amorphous InGaZnO4 of low density (4.75 g/cm³), H atom (neighbours Ga at 1.64 Å (which has 3 O), Zn at 1.75 Å (3 O); nearest O at 2.87 and 2.92 Å) at an O vacancy holding one H (charge 0; as H on metal; the missing O was bonded to 1 In, 1 Ga and 1 Zn; nearest metals Zn at 1.7 Å, Ga at 1.9 Å, In at 2.8 Å, Ga at 3.2 Å and Zn at 3.7 Å) | HSE06 on r²SCAN geometries (remark: a learned potential made the glass; it may ionize in a larger cell; this form is never the stable one in HSE06) | s-channel spin population in the atom's projector augmented-wave sphere: 0.005 electrons